First-principles data

Calculations on fluorine replacing selenium in orthorhombic GeAsSe [Pnna, no. 52] (growth conditions most conducive to defect formation) with r²SCAN+rVV10 with HSE06 band edges yield a formation energy with Fermi level at valence band top (charge +1) of 0.23 eV, a formation energy with Fermi level at valence band top (charge 0) of 1.39 eV and a formation energy with Fermi level at valence band top (charge -1) of 2.58 eV.

With r²SCAN with HSE06 band edges, we obtain for magnesium replacing gallium in rhombohedral CdGa4As4S [R3m, no. 160] (3a position with (x, y, z) = (0, 0, 0.6)) a transition level above valence band (0/-1) of 0.04 eV and a transition level below conduction band (0/-1) of 1.20 eV.

With HSE06, we obtain for a tin–carbon defect pair (Sn_Si–C_Si) in alpha-quartz SiO2 [P3221, no. 154] (remark: the host may rearrange around C_Si–Sn_Si(-2); shallow levels aren't counted) a lowest stable charge of -2 e.

With r²SCAN with HSE06 band edges, we obtain for lithium replacing copper in chalcopyrite-type CuPN2 (host decomposition products as atomic reservoirs) a formation energy with Fermi level at valence band top (charge +1) of -0.02 eV and a formation energy with Fermi level at valence band top (charge 0) of 0.07 eV.

With r²SCAN, we obtain for an orthorhombic Nb3B4(011) slab [Immm, no. 71] (outermost layer half a layer of Nb, subsurface Nb and B) a surface energy of 3.86 J/m².

Calculations on the (001) surface of Y3Mg2Ir2PdZn [Amm2] (ending in half a plane of Zn over 2 Mg and, on the other side, ending in half a plane of Zn over 2 Y) with r²SCAN yield a mean surface energy of 1.24 J/m² and a mean tensile surface stress averaged over directions of 1.5 N/m.

With r²SCAN+rVV10, we obtain for the (001) surface of Ba4In2Te2S5 [P4/mbm] (ending in half a plane of Te over In, from the bulk band edges) an electron affinity of 3.86 eV.

Calculations on a neutral vacant gold site in half-Heusler ScAuSn [F-43m, no. 216] (under gold-rich conditions) with r²SCAN yield a unrelaxed formation energy of 2.60 eV.

With r²SCAN with HSE06 band edges, we obtain for O vacancy in K5Na3Mo4O16 [P1] (site 1a at 0.76 0.05 0.67) (remark: further charges may be stable) a zero phonon line (hole capture at charge 0) of 3.77 eV, a relaxation energy (hole capture at charge 0) of 1.59 eV, an emission peak if radiative (hole capture at charge 0) of 2.18 eV and an emission width at 300 K (hole capture at charge 0) of 0.72 eV.

With HSE06, we obtain for orthorhombic Nb(S2)(P2S6) [Cmce, no. 64] a calculated layer band gap of 2.35 eV.

With r²SCAN with HSE06 band edges, we obtain for a vacant aluminum site in rhombohedral ordered Ga0.25Al1.75O3 [R-3, no. 148] (18f site at (0.0, 0.5, 0.15), most favorable growth conditions for the defect) a formation energy with Fermi level in mid gap of 1.72 eV.

With r²SCAN, we obtain for a γ-Au5Zn8(110) slab (outermost layer AuZn, subsurface Au2Zn2) an outer atoms move out from slab middle (Zn) of 0.30 Å and an outer atoms move out from slab middle (Au) of -0.26 Å.

Calculations on a vacant oxygen site in orthorhombic NbVO5 [Pnma, no. 62] (4a position with (x, y, z) = (0, 0, 0)) with r²SCAN with HSE06 band edges (remark: further charges may be stable; The perfect crystal gains by a distortion that a defect or a carrier set off in another calculation, so it is probably unstable at 0 K, and these numbers are for the undistorted form) yield a unpaired electrons (charge +2) of 0.00 and a unpaired electrons (charge +1) of 1.

With r²SCAN+rVV10 with HSE06 band edges, we obtain for B vacancy in Na2B12I12 [P-1] (site 2i at 0.31 0.52 0.04) a zero phonon line (electron capture at charge 0) of 1.36 eV, a relaxation energy (electron capture at charge 0) of 0.78 eV, a mean phonon energy (electron capture at charge 0) of 18 meV, a classical barrier to nonradiative capture (electron capture at charge 0) of 0.11 eV, an emission peak if radiative (electron capture at charge 0) of 0.59 eV and an emission width at 300 K (electron capture at charge 0) of 0.48 eV.

With r²SCAN, we obtain for a tetragonal YRh2Ge2(001) slab [I4/mmm, no. 139] (outermost layer Y, subsurface Ge and, on the other side, outermost layer Ge, subsurface 2 Rh) a mean surface energy of 1.29 J/m² and a mean tensile surface stress averaged over directions of -0.1 N/m.

Calculations on a vacant selenium site in monoclinic AgCuGeSe3 [Cc, no. 9] (Wyckoff 4a (0.4, 0.25, 0.1), at the chemical potential limit that most favors the defect) with r²SCAN with HSE06 band edges (remark: further charges may be stable) yield a formation energy with Fermi level at valence band top (charge 0) of 0.90 eV.